First-principles data

Compound, Symmetry, Method, Remark, Energy of mixing from BaHAt and BaHCl in the P4/nmm structure [meV/atom]
Ba2H2AtCl, P4mm, r2SCAN+rVV10, doubtful: the cell and its end members may not have kept one structure, 33.36